Calculated properties

Within r²SCAN, O solute at an asymmetric (10 -6 -4 1)/(8 -6 -2 -9) boundary (θ = 70°) in HCP Ru (lowest-energy configuration found, 7.94 solute atoms/nm²) (remark: not checked against measurements; the solute changed the boundary's structure) is found to have a segregation energy from its most stable site in bulk Ru (negative if bound) (mean per solute atom) of -2.72 eV.